Computed values

HSE12s run on HfZr2Pt2NiAl3 [Imm2] finished: theoretical Eg = 0.0 eV
GGA-PBEsol run on InNbO4 [P2/c], +1.5% uniaxial strain along [010], other dimensions held finished: theoretical Eg = 3.2 eV